First-principles data

PET-MAD-S 1.6 (machine-learned potential) gives RbBrF2 [#166] a frequency of the lowest Γ-point optical mode (negative values denote imaginary frequencies) of 71.59 cm-1.

GGA-PBEsol gives Y2ZrN3 [#164] a frequency of the lowest Γ-point optical mode (negative values denote imaginary frequencies) of 134.2 cm-1.

GGA-PBEsol predicts that Cu2CdSiS4 [I-42m] has a frequency of the lowest Γ-point optical mode (negative values denote imaginary frequencies) of 58.35 cm-1.

rVV10 gives MgMn2Cl6 [C2/m] (remark: not the ground state) a frequency of the lowest Γ-point optical mode (negative values denote imaginary frequencies) of 57.78 cm-1.

PET-OMat-S (machine-learned potential) gives Y2ZrAs3 [#139] a frequency of the lowest Γ-point optical mode (negative values denote imaginary frequencies) of 78.69 cm-1.

GGA-PBEsol predicts that Mg2Cd3S4Se [#44] has a frequency of the lowest Γ-point optical mode (negative values denote imaginary frequencies) of 38.65 cm-1.

GGA-PBEsol predicts that HgAsP [#160] has a frequency of the lowest Γ-point optical mode (negative values denote imaginary frequencies) of 21.89 cm-1.

PET-OMat-S (machine-learned potential) predicts that Cu8In [#139] has a frequency of the lowest Γ-point optical mode (negative values denote imaginary frequencies) of 103.8 cm-1.